DFT results

| compound | symmetry | theory | remark | formation enthalpy [eV atom⁻¹] | expt. |
|---|---|---|---|---|---|
| GeTiO4 | P21 | DFT (PBE) | doubtful: it includes the strain energy of another functional's geometry | -2.2 | - |
| tetragonal Cs2AuF4 | I4/mmm | DFT (PBEsol) | doubtful: it includes the strain energy of another functional's geometry | -1.9 | - |
| monoclinic ScTaO4 | C2/c | MS2 | doubtful: it includes the strain energy of another functional's geometry | -3.3 | - |
| trigonal AuInSe2 | P3m1 | RPBE+D3 | doubtful: it includes the strain energy of another functional's geometry | -0.2 | - |
| hexagonal MgAl2SiO6 | P-6m2 | vdW-DF-C09 | - | -2.7 | - |
| cubic Mg7V | Fm-3m | DFT (PBEsol) | not the ground state; doubtful: it includes the strain energy of another functional's geometry | 0.2 | - |
| InNa3O2 | Pmmm | DFT-LDA | - | -1.1 | - |
| hexagonal ordered Sn0.25Ge0.75I2 | P-6m2 | rev-vdW-DF2 | - | -0.6 | - |
| orthorhombic CoAuSi2 | Pmn21 | DFT (PBE) | - | -0.1 | - |
| cubic Ni2VSb | Fm-3m | r2SCAN meta-GGA | doubtful: it includes the strain energy of another functional's geometry | -0.1 | - |
| monoclinic LaYLu2O6 | Pm | DFT (PBE) | - | -3.4 | - |
| monoclinic Hf6C5 | C2/m | DFT (PBEsol) | - | -1.0 | - |
| rhombohedral Ni3Sn | R-3m | r2SCAN meta-GGA | doubtful: it includes the strain energy of another functional's geometry | 0.4 | Ni3Sn (LT, P63/mmc): formation enthalpy = -99.6 kJ/mol, or -0.258 eV/atom (298 K, nominal composition Ni0.74Sn0.26, tin solution calorimetry) |
| tetragonal Ca2BiTaO6 | I4/m | DFT (PBEsol) | - | -2.5 | - |
| PdNi | R-3m | r2SCAN meta-GGA | doubtful: it includes the strain energy of another functional's geometry | 0.0 | - |
| D03 Fe3Ga | - | DFT (PBE) | - | -0.1 | - |
| MnFeAl2 | P4/mmm | PET-OMat-S (machine-learned potential) | - | -0.3 | - |
| ScGaP2 | P3m1 | RPBE | doubtful: it includes the strain energy of another functional's geometry | -0.6 | - |
| monoclinic Zr2WAlN4 | Cm | r2SCAN meta-GGA | - | -1.1 | - |
| cassiterite (SnO2) | - | rev-vdW-DF2 | - | -1.9 | formation enthalpy = -579 kJ/mol (298 K) |
| orthorhombic ordered Sn0.5Ge0.5O2 | Pmmm | MACE-MPA-0 (machine-learned potential) | - | -1.7 | - |
| trigonal Sc2Ge2S5 | P-3m1 | DFT-LDA | doubtful: it includes the strain energy of another functional's geometry | -1.3 | - |
| Mn3Ni | Pm-3m | MACE-MPA-0 (machine-learned potential) | - | -0.1 | - |
| tetragonal NaPb | P4/mmm | optB88-vdW | doubtful: it relaxed to a cell whose proportions differ from the given one's by over 8% | -0.2 | NaPb (I41/acd): formation enthalpy = -45.9 kJ/mol (298 K) |
| hexagonal ZnC6 | P6/mmm | DFT-LDA | - | 0.2 | - |
| alpha-quartz GeO2 | P3221 | DFT (PBE) | - | -1.4 | formation enthalpy = -555 kJ/mol (β, trigonal) |
| thortveitite-type Mn2P2O7 | C2/m | PBE+U | - | -2.6 | - |
| hexagonal ScN | P-6m2 | DFT (PBEsol) | - | -1.6 | ScN (Fm-3m): formation enthalpy = -285 kJ/mol (298 K) |
| tetragonal BaSc2ZrO6 | P4/mmm | DFT (PBEsol) | - | -3.0 | - |
| rhombohedral Sc5In2N7 | R-3m | PET-OMat-S (machine-learned potential) | - | -1.3 | - |
| tetragonal Pt2Cu | I4/mcm | PET-OMat-S (machine-learned potential) | - | 0.1 | - |
| orthorhombic ordered Si0.125Ge0.875 | Amm2 | DFT (PBE) | - | 0.0 | - |